Relaxed structures from a DFT study of an O vacancy near the interface of amorphous SiO2 on monolayer MoS2

They can include metastable forms and reference structures, such as a clean host or a free molecule. Learned potentials proposed many of the starting structures, and made any amorphous part.

A periodic cell (H8Mo16O85S32Si41, charge +1, net moment 1 μB), relaxed in r2SCAN+rVV10:
182
Lattice="12.6898 0 0 0 10.9897 0 0 0 22.2049" pbc="T T T"
S 2.562 8.038 0.732
S 2.54 2.564 0.823
S 0.924 5.264 0.82
S 4.154 5.266 0.828
S 5.767 8.05 0.827
S 11.992 8.047 0.83
S 0.916 10.838 0.813
S 4.163 10.83 0.802
S 5.735 2.561 0.86
S 8.883 2.56 0.886
S 12.029 2.563 0.855
S 7.29 5.283 0.908
S 10.464 5.288 0.896
S 8.876 8.078 0.912
S 7.319 10.806 0.868
S 10.444 10.807 0.869
Mo 0.933 7.127 2.323
Mo 4.152 7.123 2.336
Mo 2.542 9.907 2.309
Mo 4.127 1.646 2.386
Mo 7.297 1.638 2.435
Mo 10.473 1.64 2.436
Mo 0.95 1.655 2.386
Mo 2.539 4.395 2.379
Mo 5.706 4.378 2.434
Mo 12.057 4.383 2.423
Mo 7.299 7.133 2.435
Mo 10.462 7.132 2.431
Mo 5.711 9.882 2.39
Mo 12.053 9.881 2.389
Mo 8.883 4.382 2.455
Mo 8.883 9.89 2.454
S 2.538 8.061 3.839
S 2.538 2.566 3.941
S 0.965 5.335 3.933
S 4.106 5.33 3.943
S 5.679 8.05 3.947
S 12.088 8.045 3.939
S 0.979 10.792 3.914
S 4.096 10.789 3.918
S 5.69 2.542 3.98
S 8.885 2.544 4.004
S 12.076 2.554 3.976
S 7.284 5.301 4.005
S 10.482 5.303 4.001
S 8.883 8.048 4.006
S 7.271 10.791 3.988
S 10.496 10.792 3.988
O 11.226 1.573 7.106
H 10.385 1.116 7.189
H 4.397 8.673 7.431
H 9.962 8.258 7.731
O 9.355 9.016 7.671
O 4.319 9.581 7.732
O 10.91 4.11 7.895
H 11.889 7.041 7.912
O 0.589 2.859 8.11
O 10.975 6.785 8.068
O 6.944 9.825 8.143
Si 11.649 2.698 8.183
Si 5.468 10.142 8.726
Si 8.228 9.097 8.819
O 5.173 0.729 8.903
Si 10.765 5.383 8.892
O 3.034 2.249 9.072
Si 1.478 2.425 9.409
O 7.854 7.631 9.4
O 9.262 5.413 9.478
O 11.291 2.278 9.731
Si 4.468 1.894 9.754
O 5.457 3.162 9.768
O 6.544 5.435 9.808
O 0.84 1.009 9.955
O 11.958 5.257 9.979
Si 7.951 6.183 10.071
O 8.678 9.982 10.089
O 5.459 9.458 10.195
Si 12.042 1.14 10.625
O 1.244 3.553 10.566
Si 5.485 4.527 10.623
O 3.991 5.128 10.627
O 11.097 10.818 10.639
O 1.636 6.161 10.667
Si 0.557 4.975 10.905
O 3.744 7.669 10.964
Si 9.552 10.771 11.155
O 8.988 1.309 11.292
O 4.258 1.563 11.324
Si 3.101 6.259 11.342
Si 4.479 9.015 11.384
O 3.335 10.137 11.63
O 8.068 6.151 11.687
O 12.327 1.557 12.176
O 5.828 4.388 12.215
O 10.52 5.976 12.236
Si 3.608 0.552 12.392
O 9.032 3.701 12.417
O 0.191 5.085 12.493
Si 8.511 2.172 12.577
Si 9.088 5.322 12.614
O 9.432 10.079 12.626
O 6.885 2.133 12.687
O 5.368 8.839 12.737
O 0.576 10.153 12.801
O 2.231 1.201 12.919
O 3.025 6.096 12.966
Si 0.688 0.76 13.117
Si 11.849 6.156 13.135
O 12.377 7.688 13.097
Si 6.011 3.3 13.391
O 4.665 0.218 13.581
Si 0.526 8.877 13.791
O 9.016 1.336 13.893
Si 5.625 9.942 13.908
O 7.171 10.375 13.999
Si 8.756 10.711 13.97
O 4.608 2.845 14.084
O 2.034 8.313 14.056
O 8.841 5.636 14.173
Si 2.641 6.837 14.351
O 0.3 1.018 14.661
O 6.892 3.85 14.65
O 11.437 5.854 14.67
O 1.522 6.018 15.219
O 12.603 9.448 15.204
Si 9.95 6.005 15.284
O 3.967 6.971 15.285
O 5.187 9.323 15.334
O 9.459 10.091 15.277
Si 4.054 2.888 15.613
O 2.782 3.851 15.664
O 9.562 7.498 15.745
Si 0.179 10.923 15.854
O 3.638 1.435 16.199
Si 4.637 8.095 16.22
Si 6.774 3.727 16.256
Si 1.779 4.898 16.357
Si 9.375 8.947 16.408
O 9.906 4.942 16.503
O 5.204 3.502 16.596
O 1.57 10.852 16.684
O 11.741 0.505 16.836
O 7.639 2.472 16.844
O 0.502 4.055 16.934
O 7.343 5.042 17.025
O 5.878 7.529 17.116
O 7.964 9.126 17.2
Si 2.631 0.881 17.34
O 3.589 8.686 17.333
O 10.559 9.137 17.479
Si 8.831 5.06 17.695
O 2.452 5.611 17.671
O 9.641 1.333 18.13
O 1.894 2.117 18.075
Si 6.735 8.541 18.061
Si 11.206 0.999 18.268
Si 8.382 2.314 18.289
Si 0.67 3.161 18.299
O 9.185 6.449 18.418
O 3.433 0.07 18.501
Si 4.076 9.588 18.593
O 5.699 9.713 18.557
O 12.036 2.332 18.718
O 8.909 3.808 18.73
Si 11.025 9.176 19.03
H 4.339 4.144 19.159
H 6.912 0.973 19.329
Si 2.398 5.25 19.257
O 7.365 1.814 19.443
O 7.279 7.867 19.429
O 11.352 10.766 19.355
O 1.157 4.203 19.464
Si 8.776 7.316 19.719
O 3.816 4.672 19.77
O 9.792 8.565 19.939
O 3.622 8.849 19.996
O 2.137 6.589 20.166
O 0.988 8.918 20.473
Si 2.356 8.094 20.63
H 8.811 5.355 20.719
H 0.938 9.842 20.756
O 8.814 6.288 20.962

A periodic cell (H8Mo16O85S32Si41, charge +2), relaxed in HSE06+D3(BJ):
182
Lattice="12.6898 0 0 0 10.9897 0 0 0 22.2049" pbc="T T T"
S 2.424 8.036 0.718
S 2.408 2.555 0.812
S 0.788 5.25 0.814
S 4.02 5.253 0.817
S 5.643 8.045 0.821
S 11.854 8.034 0.827
S 0.779 10.824 0.797
S 4.036 10.824 0.792
S 5.605 2.549 0.853
S 8.755 2.554 0.886
S 11.895 2.558 0.851
S 7.161 5.274 0.928
S 10.344 5.274 0.905
S 8.748 8.073 0.916
S 7.191 10.8 0.866
S 10.31 10.799 0.868
Mo 2.407 4.386 2.348
Mo 0.801 7.116 2.292
Mo 4.021 7.114 2.298
Mo 2.412 9.902 2.274
Mo 0.818 1.643 2.352
Mo 3.995 1.636 2.356
Mo 7.167 1.632 2.413
Mo 10.342 1.631 2.413
Mo 5.565 4.365 2.405
Mo 8.762 4.37 2.44
Mo 11.93 4.372 2.406
Mo 7.167 7.134 2.419
Mo 10.333 7.121 2.416
Mo 5.578 9.876 2.363
Mo 8.752 9.884 2.435
Mo 11.922 9.87 2.361
S 2.408 8.054 3.781
S 5.554 2.534 3.935
S 11.951 2.538 3.933
S 2.404 2.556 3.889
S 0.84 5.329 3.889
S 3.972 5.325 3.892
S 5.54 8.043 3.9
S 11.964 8.036 3.894
S 0.851 10.783 3.861
S 3.96 10.781 3.868
S 7.136 10.785 3.945
S 10.369 10.783 3.945
S 8.756 2.532 3.965
S 7.148 5.291 3.959
S 10.357 5.292 3.969
S 8.752 8.043 3.97
O 11.228 1.566 7.117
H 10.431 1.055 7.257
H 4.466 8.702 7.407
O 9.399 9.016 7.702
O 4.385 9.605 7.71
H 11.943 7.016 7.832
H 10.005 8.26 7.753
O 10.962 4.098 7.907
O 11.033 6.772 8.014
O 0.62 2.825 8.11
Si 11.682 2.679 8.193
O 6.994 9.838 8.178
Si 5.51 10.155 8.735
Si 8.273 9.103 8.848
O 5.211 0.735 8.933
Si 10.827 5.393 8.87
O 3.069 2.244 9.086
Si 1.512 2.417 9.41
O 7.898 7.642 9.435
O 9.332 5.441 9.471
O 11.331 2.26 9.742
Si 4.5 1.901 9.772
O 5.491 3.163 9.784
O 6.626 5.412 9.8
O 0.881 1.01 9.982
O 12.019 5.292 9.959
Si 8.014 6.184 10.069
O 8.732 9.989 10.113
O 5.47 9.457 10.194
O 1.276 3.561 10.549
Si 5.547 4.537 10.617
O 4.074 5.173 10.607
Si 12.087 1.144 10.65
O 1.706 6.16 10.654
O 11.14 10.826 10.701
Si 0.612 4.991 10.879
O 3.771 7.696 11.032
Si 9.59 10.776 11.186
O 9.026 1.31 11.335
O 4.281 1.584 11.344
Si 3.16 6.263 11.342
Si 4.518 9.042 11.406
O 8.124 6.131 11.687
O 3.382 10.162 11.672
O 12.382 1.57 12.199
O 5.876 4.404 12.213
O 10.573 5.989 12.225
Si 3.649 0.579 12.421
O 9.118 3.703 12.46
O 0.244 5.111 12.466
Si 8.575 2.187 12.614
Si 9.154 5.325 12.611
O 6.956 2.176 12.748
O 5.435 8.89 12.745
O 9.443 10.078 12.655
O 0.641 10.169 12.826
O 2.278 1.215 12.978
O 3.079 6.049 12.96
Si 0.734 0.775 13.14
Si 11.907 6.181 13.099
O 12.415 7.717 13.067
Si 6.079 3.357 13.412
O 4.712 0.256 13.608
Si 0.598 8.868 13.77
O 9.072 1.338 13.93
Si 5.657 9.975 13.929
O 2.088 8.271 14.02
Si 8.783 10.725 13.988
O 4.696 2.9 14.135
O 7.205 10.393 14.074
O 8.92 5.664 14.17
Si 2.693 6.803 14.328
O 11.515 5.897 14.645
O 0.307 1.006 14.685
O 6.954 3.945 14.661
O 1.582 5.991 15.209
O 0.027 9.413 15.217
Si 10.039 6 15.265
O 4.012 6.963 15.267
O 5.194 9.339 15.342
O 9.49 10.086 15.303
Si 4.166 2.948 15.663
O 2.855 3.848 15.73
O 9.627 7.479 15.786
Si 0.347 10.877 15.843
Si 4.67 8.086 16.2
O 3.832 1.494 16.284
Si 6.86 3.796 16.259
Si 1.831 4.901 16.367
Si 9.373 8.921 16.381
O 10.036 4.938 16.482
O 1.798 10.839 16.547
O 5.295 3.624 16.63
O 7.673 2.483 16.803
O 11.995 0.357 16.975
O 0.577 4.031 16.958
O 7.495 5.055 17.067
O 5.943 7.513 17.053
Si 2.774 0.866 17.322
O 8.023 9.115 17.267
O 3.645 8.621 17.356
O 10.567 9.112 17.519
Si 8.996 5.013 17.701
O 2.458 5.654 17.677
O 9.77 1.312 17.927
O 1.936 2.03 18.059
Si 6.757 8.479 18.058
Si 11.314 1.05 18.228
Si 8.489 2.271 18.188
Si 0.786 3.134 18.307
O 3.527 0.031 18.491
O 9.375 6.387 18.46
Si 4.09 9.523 18.625
O 5.72 9.593 18.64
O 12.124 2.336 18.745
O 9.076 3.717 18.661
H 4.485 4.409 19.045
Si 10.583 9.448 19.037
H 6.843 1.068 19.138
Si 2.455 5.279 19.254
O 7.58 1.638 19.36
O 7.346 7.752 19.381
O 11.245 10.82 19.425
O 1.299 4.144 19.474
O 3.924 4.802 19.717
Si 8.8 7.172 19.731
O 9.853 8.461 20.008
O 3.526 8.84 20.01
O 2.082 6.578 20.171
O 0.868 8.887 20.396
Si 2.254 8.087 20.635
H 0.771 9.732 20.858
O 8.815 6.181 20.959
H 7.997 5.834 21.341

A periodic cell (H8Mo16O85S32Si41, charge +2), relaxed in HSE06+D3(BJ):
182
Lattice="12.6898 0 0 0 10.9897 0 0 0 22.2049" pbc="T T T"
S 2.501 2.471 0.85
S 0.882 5.167 0.849
S 2.53 7.948 0.755
S 0.872 10.739 0.834
S 4.131 10.74 0.83
S 5.699 2.466 0.896
S 8.847 2.47 0.927
S 11.987 2.472 0.888
S 4.116 5.169 0.858
S 10.429 5.193 0.938
S 5.739 7.96 0.865
S 11.947 7.951 0.863
S 7.287 10.717 0.909
S 10.403 10.715 0.907
S 7.252 5.189 0.975
S 8.842 7.992 0.96
Mo 0.896 7.032 2.327
Mo 4.116 7.029 2.341
Mo 2.506 9.816 2.309
Mo 0.911 1.559 2.389
Mo 4.088 1.552 2.395
Mo 2.499 4.302 2.385
Mo 5.657 4.28 2.45
Mo 12.021 4.289 2.439
Mo 5.672 9.793 2.403
Mo 12.015 9.786 2.399
Mo 7.26 1.548 2.456
Mo 10.435 1.547 2.453
Mo 8.855 4.285 2.481
Mo 10.427 7.038 2.454
Mo 7.262 7.051 2.464
Mo 8.847 9.801 2.478
S 2.501 7.97 3.819
S 2.495 2.472 3.927
S 0.931 5.245 3.923
S 4.061 5.239 3.934
S 5.633 7.961 3.943
S 12.06 7.951 3.931
S 0.946 10.698 3.897
S 4.052 10.697 3.904
S 5.645 2.447 3.977
S 8.851 2.448 4.008
S 12.045 2.457 3.969
S 7.242 5.206 4.003
S 10.452 5.208 4.005
S 8.85 7.96 4.012
S 7.229 10.702 3.988
S 10.465 10.7 3.986
H 4.56 9.17 6.96
O 11.006 1.601 7.143
H 10.716 0.726 7.403
O 4.489 9.998 7.434
H 12.004 6.975 7.824
O 10.983 4.095 7.915
H 10.071 8.403 7.877
O 9.496 9.182 7.871
O 0.558 2.732 8.126
O 11.1 6.775 8.069
Si 11.611 2.639 8.215
O 7.014 9.901 8.241
Si 5.492 10.232 8.68
Si 10.87 5.38 8.892
Si 8.273 9.15 8.925
O 2.998 2.115 9.068
O 5.277 0.769 9.164
Si 1.451 2.328 9.421
O 7.928 7.639 9.374
O 9.373 5.445 9.476
O 5.285 3.337 9.641
O 6.684 5.4 9.734
Si 4.442 1.985 9.794
O 11.284 2.22 9.771
O 5.193 9.245 9.93
O 0.812 0.93 10.004
O 12.022 5.217 10.013
Si 8.047 6.19 10.033
O 8.608 9.943 10.289
Si 5.502 4.658 10.533
O 1.26 3.472 10.574
O 4.162 5.535 10.57
Si 12.028 1.092 10.677
O 11.065 10.783 10.701
O 1.676 6.067 10.776
Si 0.594 4.891 10.956
O 3.39 7.915 11.267
Si 4.373 9.158 11.3
Si 9.544 10.766 11.265
O 8.987 1.303 11.398
O 4.23 1.879 11.402
Si 3.108 6.361 11.443
O 3.412 10.439 11.486
O 8.136 6.151 11.654
O 5.791 4.415 12.116
O 12.32 1.487 12.231
O 10.586 6.036 12.255
Si 3.625 0.766 12.389
O 9.134 3.723 12.441
O 0.189 4.996 12.542
Si 8.551 2.228 12.65
Si 9.162 5.347 12.584
O 5.413 9.069 12.559
O 6.936 2.252 12.787
O 9.486 10.109 12.76
O 0.722 10.128 12.858
O 2.224 1.287 12.988
O 3.134 6.044 13.055
Si 11.922 6.151 13.148
O 12.548 7.642 13.101
Si 0.718 0.741 13.166
Si 5.985 3.427 13.357
O 4.688 0.373 13.545
Si 0.683 8.828 13.811
Si 5.619 10.078 13.808
O 9.035 1.391 13.982
O 7.171 10.453 14.023
Si 8.747 10.781 14.032
O 4.623 2.924 14.1
O 8.887 5.658 14.139
O 2.183 8.285 14.12
Si 2.798 6.819 14.434
O 6.782 4.15 14.583
O 0.288 0.948 14.712
O 11.466 5.937 14.697
O 0.037 9.361 15.228
O 5.107 9.431 15.194
O 1.665 6.036 15.319
Si 9.964 6 15.263
O 4.157 6.986 15.34
O 9.374 10.129 15.391
Si 4.074 2.946 15.624
O 2.7 3.748 15.666
O 9.462 7.484 15.749
Si 0.356 10.821 15.874
Si 6.698 3.943 16.172
Si 4.83 8.197 16.164
O 3.832 1.492 16.299
Si 1.813 4.857 16.412
Si 9.536 8.913 16.383
O 9.902 4.96 16.488
O 1.826 10.794 16.542
O 7.497 2.598 16.636
O 5.145 3.734 16.574
O 6.285 7.903 16.906
O 12.017 0.277 17.017
O 0.523 4.045 17.012
O 7.34 5.177 17.005
Si 2.763 0.851 17.328
O 9.838 1.659 17.393
O 3.855 8.62 17.399
O 10.742 8.977 17.466
Si 8.822 5.061 17.677
O 2.539 5.504 17.725
O 8.423 9.297 17.751
Si 8.452 2.296 17.904
O 1.889 2.004 18.039
Si 11.162 1.087 18.084
Si 6.874 8.65 18.204
Si 0.721 3.09 18.33
O 3.527 0.026 18.508
O 9.229 6.4 18.461
O 8.814 3.733 18.597
O 12.064 2.266 18.737
Si 4.168 9.556 18.681
O 5.802 9.73 18.743
Si 9.979 9.516 18.781
O 7.804 1.239 18.94
H 4.466 4.206 19.028
H 6.868 1.252 19.136
O 10.565 10.949 19.171
Si 2.493 5.136 19.303
O 1.262 4.077 19.515
O 7.245 7.716 19.459
O 3.925 4.533 19.75
Si 8.737 7.16 19.787
O 9.698 8.491 19.965
O 3.62 8.803 20.031
O 2.252 6.477 20.207
O 0.977 8.755 20.442
Si 2.373 7.996 20.659
H 0.839 9.603 20.882
O 8.83 6.146 20.99
H 8.048 5.731 21.383

A periodic cell (H8Mo16O85S32Si41, charge +1, net moment 1 μB), relaxed in HSE06+D3(BJ):
182
Lattice="12.6898 0 0 0 10.9897 0 0 0 22.2049" pbc="T T T"
S 2.547 8.03 0.712
S 2.522 2.558 0.78
S 5.715 2.555 0.815
S 8.865 2.553 0.838
S 12.012 2.557 0.809
S 0.905 5.255 0.781
S 4.138 5.258 0.789
S 5.749 8.04 0.786
S 11.974 8.037 0.788
S 0.898 10.83 0.77
S 4.145 10.823 0.76
S 7.301 10.797 0.821
S 10.425 10.798 0.822
S 7.268 5.275 0.864
S 10.449 5.279 0.853
S 8.857 8.07 0.87
Mo 2.525 9.903 2.249
Mo 0.931 1.647 2.32
Mo 4.109 1.638 2.322
Mo 2.521 4.387 2.318
Mo 0.912 7.117 2.265
Mo 4.137 7.113 2.278
Mo 5.693 9.875 2.326
Mo 12.035 9.873 2.323
Mo 7.279 1.63 2.367
Mo 10.454 1.632 2.368
Mo 5.688 4.369 2.373
Mo 8.864 4.374 2.388
Mo 12.039 4.373 2.361
Mo 7.281 7.125 2.372
Mo 10.444 7.125 2.367
Mo 8.864 9.883 2.388
S 2.52 8.054 3.759
S 0.959 10.786 3.83
S 4.079 10.783 3.835
S 5.674 2.532 3.896
S 8.867 2.536 3.915
S 12.056 2.543 3.892
S 2.519 2.557 3.857
S 0.946 5.326 3.853
S 4.089 5.32 3.864
S 7.268 5.293 3.92
S 10.462 5.294 3.916
S 5.664 8.043 3.865
S 8.865 8.042 3.921
S 12.068 8.038 3.856
S 7.253 10.786 3.901
S 10.478 10.785 3.9
O 11.218 1.6 7.119
H 10.366 1.169 7.181
H 4.457 8.767 7.298
O 9.34 8.991 7.707
O 4.346 9.646 7.658
H 9.953 8.243 7.775
O 10.912 4.12 7.935
H 11.906 7.039 7.92
O 0.587 2.861 8.133
O 10.994 6.79 8.079
Si 11.649 2.707 8.208
O 6.947 9.841 8.171
Si 5.459 10.166 8.711
O 5.171 0.748 8.926
Si 10.772 5.401 8.916
Si 8.218 9.1 8.854
O 3.028 2.259 9.111
Si 1.47 2.431 9.435
O 9.268 5.449 9.495
O 7.832 7.646 9.454
Si 4.462 1.903 9.786
O 11.295 2.274 9.75
O 5.447 3.169 9.811
O 6.559 5.423 9.846
O 0.837 1.013 9.973
O 11.959 5.281 10.005
Si 7.953 6.192 10.103
O 8.679 9.995 10.11
O 5.394 9.444 10.153
Si 12.044 1.141 10.649
O 1.224 3.558 10.587
Si 5.491 4.533 10.665
O 4.008 5.149 10.667
O 1.646 6.153 10.695
O 11.091 10.829 10.671
Si 0.553 4.984 10.93
O 3.726 7.675 11.026
Si 9.546 10.782 11.18
O 8.982 1.318 11.323
O 4.255 1.555 11.349
Si 3.101 6.259 11.384
Si 4.471 9.026 11.389
O 8.076 6.145 11.716
O 3.333 10.142 11.66
O 12.339 1.547 12.197
O 5.826 4.389 12.255
O 10.52 5.986 12.264
Si 3.607 0.552 12.42
O 9.052 3.705 12.456
O 0.185 5.101 12.513
Si 8.523 2.182 12.613
Si 9.097 5.324 12.643
O 9.421 10.085 12.644
O 6.903 2.156 12.737
O 5.409 8.88 12.708
O 0.589 10.15 12.84
O 2.234 1.199 12.95
O 3.016 6.082 13.002
Si 0.694 0.756 13.145
O 12.365 7.701 13.131
Si 11.846 6.169 13.159
Si 6.023 3.315 13.438
O 4.662 0.218 13.605
Si 0.529 8.876 13.826
O 9.032 1.336 13.918
Si 5.636 9.951 13.909
O 7.173 10.397 14.022
Si 8.758 10.717 13.99
O 4.63 2.848 14.135
O 2.022 8.287 14.092
O 8.848 5.646 14.197
Si 2.637 6.82 14.386
O 0.298 1.019 14.683
O 6.895 3.873 14.695
O 11.438 5.862 14.691
O 12.623 9.455 15.238
O 1.532 5.995 15.259
Si 9.955 6.012 15.306
O 3.966 6.965 15.307
O 5.198 9.3 15.315
O 9.455 10.084 15.29
Si 4.076 2.891 15.66
O 2.796 3.839 15.706
O 9.569 7.5 15.77
Si 0.201 10.928 15.879
Si 4.648 8.093 16.223
O 3.674 1.442 16.255
Si 6.784 3.74 16.297
Si 1.789 4.879 16.396
Si 9.374 8.948 16.425
O 9.912 4.946 16.519
O 5.217 3.517 16.641
O 1.601 10.867 16.688
O 11.777 0.501 16.877
O 7.645 2.483 16.879
O 0.521 4.032 16.978
O 7.358 5.047 17.068
O 5.885 7.532 17.12
O 7.963 9.124 17.21
O 3.609 8.694 17.334
Si 2.654 0.879 17.374
O 10.547 9.144 17.502
Si 8.851 5.06 17.719
O 2.458 5.596 17.704
O 9.667 1.352 18.133
O 1.91 2.098 18.119
Si 6.741 8.535 18.07
Si 11.222 0.997 18.297
Si 8.405 2.32 18.311
Si 0.692 3.143 18.343
O 9.213 6.442 18.442
O 3.445 0.054 18.529
Si 4.087 9.575 18.608
O 5.707 9.699 18.579
O 12.06 2.317 18.763
O 8.933 3.81 18.752
Si 11.017 9.177 19.05
H 4.376 4.187 19.144
Si 2.414 5.236 19.285
H 6.942 0.977 19.351
O 7.289 7.853 19.428
O 11.335 10.764 19.382
O 7.407 1.807 19.472
O 1.181 4.185 19.503
Si 8.781 7.309 19.733
O 3.836 4.66 19.78
O 9.793 8.555 19.959
O 3.626 8.825 19.998
O 2.148 6.574 20.186
O 0.999 8.908 20.459
Si 2.358 8.082 20.632
H 8.836 5.345 20.708
H 0.939 9.818 20.772
O 8.799 6.271 20.963

A periodic cell (H8Mo16O85S32Si41), relaxed in HSE06+D3(BJ):
182
Lattice="12.6898 0 0 0 10.9897 0 0 0 22.2049" pbc="T T T"
S 0.701 0.082 1.472
S 3.878 0.085 1.466
S 7.054 0.084 1.473
S 10.225 0.078 1.474
S 2.292 2.834 1.469
S 5.472 2.83 1.473
S 8.645 2.826 1.476
S 11.811 2.831 1.472
S 0.708 5.579 1.474
S 3.881 5.57 1.473
S 7.059 5.569 1.48
S 10.235 5.574 1.486
S 2.295 8.323 1.485
S 5.471 8.323 1.47
S 8.647 8.333 1.48
S 11.799 8.32 1.483
Mo 0.71 1.914 3.007
Mo 3.881 1.916 3.003
Mo 7.056 1.913 3.012
Mo 10.228 1.911 3.013
Mo 2.295 4.661 3.012
Mo 5.467 4.658 3.012
Mo 8.647 4.654 3.016
Mo 11.815 4.663 3.013
Mo 0.703 7.408 3.014
Mo 3.883 7.401 3.005
Mo 7.064 7.407 3.005
Mo 10.223 7.406 3.021
Mo 2.293 10.164 3.007
Mo 5.464 10.161 3.006
Mo 8.636 10.154 3.014
Mo 11.81 10.154 3.015
S 0.709 0.085 4.549
S 3.876 0.093 4.538
S 7.047 0.082 4.549
S 10.216 0.074 4.54
S 2.296 2.827 4.545
S 5.465 2.827 4.548
S 11.819 2.836 4.533
S 3.882 5.575 4.548
S 7.057 5.575 4.546
S 2.297 8.328 4.542
S 5.473 8.316 4.523
S 8.644 2.823 4.554
S 0.708 5.578 4.553
S 10.227 5.571 4.553
S 8.634 8.323 4.553
S 11.81 8.323 4.555
H 4.974 8.933 6.681
O 11.224 1.353 7.072
H 11.886 6.652 7.246
O 4.705 9.652 7.26
H 10.816 0.558 7.42
O 11.024 3.933 7.689
O 11.103 6.606 7.799
H 10.27 8.302 7.757
O 9.735 9.109 7.801
O 0.684 2.711 7.933
Si 11.745 2.53 8.037
O 7.252 9.85 8.053
Si 5.698 10.098 8.443
Si 10.883 5.23 8.652
O 5.352 0.65 8.765
Si 8.462 9.064 8.792
O 3.14 2.11 8.903
Si 1.584 2.3 9.229
O 9.386 5.297 9.241
O 8.06 7.548 9.18
O 5.531 3.136 9.466
O 6.682 5.38 9.521
Si 4.605 1.829 9.551
O 11.419 2.168 9.599
O 0.956 0.877 9.763
O 12.025 5.092 9.784
Si 8.095 6.087 9.83
O 5.483 9.222 9.778
O 8.774 9.813 10.186
Si 5.585 4.503 10.314
O 4.123 5.166 10.276
O 1.332 3.424 10.387
O 1.687 6.011 10.437
Si 12.177 1.021 10.46
O 11.234 10.7 10.473
Si 0.615 4.838 10.725
O 3.659 7.662 10.764
Si 4.549 8.945 11.041
O 4.458 1.561 11.139
Si 3.161 6.181 11.061
Si 9.74 10.67 11.115
O 9.186 1.211 11.202
O 3.518 10.163 11.285
O 8.178 6.017 11.445
O 5.897 4.334 11.902
O 12.486 1.447 11.992
O 10.612 5.964 12.031
Si 3.793 0.507 12.156
O 9.231 3.636 12.267
O 0.225 4.981 12.308
O 5.52 8.774 12.331
O 7.055 2.137 12.448
Si 8.675 2.123 12.439
Si 9.211 5.261 12.416
O 0.808 10.059 12.534
O 9.76 10.062 12.623
O 2.408 1.134 12.685
O 3.136 5.922 12.665
O 12.574 7.602 12.774
Si 0.883 0.655 12.888
Si 11.937 6.127 12.932
Si 6.12 3.282 13.098
O 4.8 0.066 13.346
Si 0.743 8.759 13.486
Si 5.817 9.807 13.547
O 7.333 10.325 13.566
O 2.247 8.187 13.727
O 9.11 1.307 13.788
O 4.738 2.743 13.752
Si 8.882 10.678 13.854
O 8.931 5.604 13.957
Si 2.811 6.698 14.043
O 0.466 0.882 14.42
O 6.936 3.899 14.365
O 11.462 6.004 14.479
O 1.643 5.964 14.916
O 4.184 6.784 14.905
O 5.55 9.058 14.939
O 0.107 9.284 14.896
Si 9.964 6.051 15.11
O 2.9 3.819 15.235
Si 4.141 2.823 15.26
O 9.354 10.068 15.254
O 9.382 7.473 15.595
Si 0.297 10.75 15.568
O 3.633 1.391 15.792
Si 4.843 7.926 15.836
Si 6.837 3.666 15.966
Si 1.867 4.775 15.995
O 5.269 3.405 16.27
O 9.991 5.01 16.341
O 7.676 2.353 16.441
Si 9.279 8.89 16.356
O 1.645 10.738 16.447
O 11.769 0.227 16.474
O 0.58 3.889 16.465
O 3.658 8.626 16.685
O 7.435 4.907 16.823
O 5.953 7.372 16.893
Si 2.714 0.827 16.992
O 7.872 9.097 17.176
O 10.592 8.914 17.298
O 2.491 5.391 17.363
Si 8.909 4.92 17.54
O 9.649 1.101 17.662
O 1.947 2.029 17.744
Si 11.212 0.818 17.863
Si 8.424 2.113 17.87
Si 0.666 3.024 17.858
O 3.648 0.005 18.016
Si 6.645 8.364 17.997
Si 3.748 9.377 18.117
O 12.028 2.18 18.191
O 9.033 3.539 18.364
O 9.191 6.166 18.495
O 5.328 9.169 18.593
H 6.752 0.921 18.794
Si 11.28 9.062 18.774
Si 1.867 5.434 18.872
O 2.433 8.877 18.943
O 7.395 1.599 19.001
O 0.972 4.082 19.045
O 0.925 6.728 19.021
O 11.378 10.685 19.027
O 7.41 7.795 19.305
Si 0.908 8.321 19.339
Si 8.914 7.248 19.665
O 10.145 8.319 19.715
O 3.028 5.547 19.989
H 3.604 4.799 20.143
O 0.72 8.664 20.91
O 8.868 6.573 21.122
H 8.065 6.128 21.4
H 1.462 8.564 21.516
